r²SCAN gives SnNi2Ce [Pmma, #51] a net spin moment of 0.00 μB per atom. r²SCAN gives In4ZrSc3 [Pmma, #51] a net spin moment of 0.00 μB per atom. r²SCAN+U gives Cr4Cu3SrO12 [Im-3, #204] a net spin moment of 0.00 μB per atom. r²SCAN gives InCr2S4 [Fd-3m] a net spin moment of 0.97 μB per atom. r²SCAN predicts that ZnMn6P4 [P-6m2, #187] has a net spin moment of 0.00 μB per atom. r²SCAN predicts that Ba2CaLa [P4mm] has a net spin moment of 0.21 μB per atom. r²SCAN gives MnGeOS [P4/nmm, #129] a net spin moment of 0.00 μB per atom. r²SCAN gives Ir2NiFe [P4/mmm, #123] a net spin moment of 0.00 μB per atom. r²SCAN gives CaEuAu2In4 [Amm2] a net spin moment of 0.00 μB per atom. r²SCAN gives Nb4FeSi [P4/mcc] a net spin moment of 0.00 μB per atom. r²SCAN gives Al3ZnPa2 [P6_3/mmc, #194] a net spin moment of 0.20 μB per atom. r²SCAN+U predicts that FeIn2PuO8 [Cmmm] has a net spin moment of 0.00 μB per atom. r²SCAN predicts that RuHg3F6 [P-31m, #162] has a net spin moment of 0.00 μB per atom. r²SCAN gives Sn4Fe [P4/mmm, #123] a net spin moment of 0.00 μB per atom. r²SCAN predicts that Al3CrSc2 [P6_3/mmc, #194] has a net spin moment of 0.53 μB per atom. r²SCAN gives Ni3Rh2Pt3 [Immm] a net spin moment of 0.71 μB per atom. r²SCAN+rVV10 predicts that RhKHCl6 [P1, #1] has a net spin moment of 0.00 μB per atom. r²SCAN+U+rVV10 gives RbBaFe2Cl8 [C2/m] a net spin moment of 0.75 μB per atom. r²SCAN+rVV10 predicts that C20H30F6FeP [C2/m] has a net spin moment of 0.02 μB per atom. r²SCAN predicts that Ru3Ba4O10 [I4/mmm, #139] has a net spin moment of 0.36 μB per atom. r²SCAN+U gives IrGaFeO6 [P-31c, #163] a net spin moment of 0.00 μB per atom. r²SCAN gives In2Pt9Co [P4/mmm, #123] a net spin moment of 0.28 μB per atom. r²SCAN gives Ni4Mg9Y11 [Cmmm, #65] a net spin moment of 0.05 μB per atom. r²SCAN gives RuZnLaSr3O8 [Amm2, #38] a net spin moment of 0.00 μB per atom.